Simulation summary

1. CoNiO2 (space group P2/m), +0.8% biaxial strain in the (100) plane: PBE (remark: doubtful) electronic DOS in a window of about ±0.4 eV centered on the Fermi energy 0.842 states/eV per atom
2. ordered InP₀.₂As₀.₈ (space group I4̄), +2% biaxial strain in the (001) plane: GFN1-xTB (tight binding) (remark: without LO-TO splitting) top zone-centre optical mode 321 cm^-1